First-principles data

## H<sub>2</sub>PO<sub>4</sub>⁻-assisted Si–O hydrolysis step in the aqueous etching of SiO<sub>2</sub> (modeled by the Si(OH)<sub>3</sub>-OSiH<sub>3</sub> cluster), extra explicit waters: 3, etchant: 1 M, mechanism: associative
PBE0-D3(BJ)/SMD//B3LYP-D4 results
remark: this method missed its lab check
free energy of the pre-reaction complex with respect to the isolated reactants at 25 °C: 3.6 kJ mol⁻¹
ΔG‡(TS1) vs. separated reactants (Si–O formation, 25 °C): 51.8 kJ mol⁻¹
ΔG of the first intermediate (adduct) vs. separated reactants at 25 °C: 41.9 kJ mol⁻¹
ΔG(separated reactants → TS2) at 25 °C (H transfer): 49.7 kJ mol⁻¹
relative free energy at 25 °C of the adduct formed as the second intermediate, with the sum of the isolated reactants set to zero: 47.1 kJ mol⁻¹
relative Gibbs energy of TS3 (Si-O scission and H transfer, 25 °C, separated reactants = 0): 54.5 kJ mol⁻¹

## aqueous cleavage of the Ga-O bond of Ga(OH)2(H2O)-OZn(OH)(H2O)2 (a cluster model of an oxide of In, Ga, Zn or Sn, such as IGZO or ITO) by F⁻, 3 additional explicit water molecules, 1 M etchant, pathway in which the metal first binds the incoming group
LC-ωPBE-D3(BJ)/SMD//B3LYP-D4 results
remark: this method missed its lab check; includes the metal's uptake of water; the metal may hold too few waters; forms with a further bridge, which can be much lower, were left out
free energy of the pre-reaction complex with respect to the isolated reactants at 25 °C: 7.6 kJ mol⁻¹
ΔG‡(TS1) vs. separated reactants (Ga–F formation, 25 °C): 34.4 kJ mol⁻¹
ΔG(INT) relative to isolated reactants (bond unbroken, new metal-bound group other than H₂O, T = 25 °C): 12.6 kJ mol⁻¹
ΔG of TS2 vs. separated reactants (Ga–O cleavage, 25 °C): 34.2 kJ mol⁻¹
ΔG(separated reactants → product complex) at 25 °C: 26.6 kJ mol⁻¹

## aqueous cleavage of the Si-O bond of Si(OH)2-O in the ring Si(OH)2O(SiH2O)4 (a cluster model of SiO2) by HF, extra explicit waters: 3, etchant: 1 M, mechanism: associative
ωB97M-V/C-PCM//B3LYP-D4 results
remark: this method missed its lab check
free energy of the pre-reaction complex with respect to the isolated reactants at 25 °C: 18.3 kJ mol⁻¹
G(TS1) − G(separated reactants) for Si–F bond formation with H transfer at 25 °C: 55.4 kJ mol⁻¹
free energy ΔG of the reaction intermediate referenced to infinitely separated reactants (adduct, 25 °C): 44.8 kJ mol⁻¹
relative Gibbs energy of TS2 (Si-O cleavage and H transfer, 25 °C, separated reactants = 0): 49.4 kJ mol⁻¹
ΔG(separated reactants → product complex) at 25 °C: 7.1 kJ mol⁻¹

## the aqueous cleavage of the Si-N bond of Si(NHSiH3)2(OH)-NHSiH3 (a cluster model of silicon nitride) by HF2⁻ with NH4⁺, 3 further explicit waters, etchant at 1 mol/L, its parts already together, associative path
r2SCAN-D4/SMD//B3LYP-D4 results
remark: this method missed its lab check
free energy of the pre-reaction complex with respect to the isolated reactants at 25 °C: 26.9 kJ mol⁻¹
ΔG‡(TS1) vs. separated reactants (Si–F formation, 25 °C): 51.9 kJ mol⁻¹
free energy ΔG of the reaction intermediate referenced to infinitely separated reactants (adduct, 25 °C): -4.0 kJ mol⁻¹
ΔG of TS2 vs. separated reactants (Si–N cleavage, 25 °C): 3.8 kJ mol⁻¹
ΔG(separated reactants → product complex) at 25 °C: -37.6 kJ mol⁻¹

## Si–O bond cleavage in the silicon cluster model Si(SiH<sub>3</sub>)<sub>3</sub>-OH by HF in aqueous solution, extra explicit waters: 3, etchant: 1 M, mechanism: associative
r2SCAN-D4/SMD//B3LYP-D4 results
remark: this method missed its lab check
free energy of the pre-reaction complex with respect to the isolated reactants at 25 °C: 15.7 kJ mol⁻¹
relative Gibbs free energy of TS1 (Si-F bond forming and 2 H transfers, 25 °C, separated reactants set to zero): 62.2 kJ mol⁻¹
free energy ΔG of the reaction intermediate referenced to infinitely separated reactants (adduct, 25 °C): 60.9 kJ mol⁻¹
ΔG(separated reactants → product complex) at 25 °C: 13.4 kJ mol⁻¹

## combined attack of HF(aq) and H<sub>3</sub>O⁺(aq) that cleaves the Si–N bond in silicon nitride modeled as the cluster Si(NHSiH<sub>3</sub>)(OH)<sub>2</sub>-NHSiH<sub>3</sub>, reactants plus 3 explicit H2O, preformed etchant complex conc. 1 M, associative mechanism
r2SCAN-D4/SMD//B3LYP-D4 results
remark: this method missed its lab check
free energy of the pre-reaction complex with respect to the isolated reactants at 25 °C: 6.5 kJ mol⁻¹
ΔG‡(TS1) vs. separated reactants (Si–F formation, 25 °C): 28.6 kJ mol⁻¹
ΔG of the first intermediate (adduct) vs. separated reactants at 25 °C: -18.9 kJ mol⁻¹
ΔG(separated reactants → TS2) at 25 °C (H transfer): -3.6 kJ mol⁻¹
relative free energy at 25 °C of the adduct formed as the second intermediate, with the sum of the isolated reactants set to zero: -42.0 kJ mol⁻¹
ΔG(separated reactants → product complex) at 25 °C: -65.0 kJ mol⁻¹

## aqueous cleavage of the Si-O bond of Si(OSiH3)2(SiH3)-OSiH3 (a cluster model of silicon's native oxide) by water (helped by H3PO4), adduct-free direct pathway, 1 M etchant, 3 added explicit waters
ωB97M-V/SMD//B3LYP-D4 results
remark: this method missed its lab check
free energy of the pre-reaction complex with respect to the isolated reactants at 25 °C: 34.8 kJ mol⁻¹
free energy of activation (ΔG‡) measured from the separate reactants for replacing one Si-O bond by a new Si-O bond with 3 hydrogen transfers at 25 °C: 96.8 kJ mol⁻¹
ΔG(separated reactants → product complex) at 25 °C: 36.4 kJ mol⁻¹

## cleavage of the Ti-O bond in Ti(OH)<sub>3</sub>-OSi(OH)<sub>3</sub> (a model cluster for Ti silicate) by aqueous H<sub>3</sub>PO<sub>4</sub>, 3 additional explicit water molecules, 1 M etchant, pathway in which the metal first binds the incoming group
ωB97M-V/SMD//B3LYP-D4 results
remark: this method missed its lab check; includes the metal's uptake of water; the metal may hold too few waters; forms with a further bridge, which can be much lower, were left out
free energy of the pre-reaction complex with respect to the isolated reactants at 25 °C: 0.6 kJ mol⁻¹
ΔG‡(TS1) vs. separated reactants (Ti–O formation, 25 °C): 3.0 kJ mol⁻¹
Gibbs free energy of the first intermediate (bond intact, new non-water ligand on the metal) relative to the separated reactants at 25 °C: -25.0 kJ mol⁻¹
ΔG(separated reactants → TS2) at 25 °C (H transfer): 10.5 kJ mol⁻¹
Gibbs free energy of the second intermediate (bond intact, new non-water ligand on the metal) relative to the separated reactants at 25 °C: 4.9 kJ mol⁻¹
ΔG(TS3, Ti–O cleavage) vs. separated reactants at 25 °C: 10.9 kJ mol⁻¹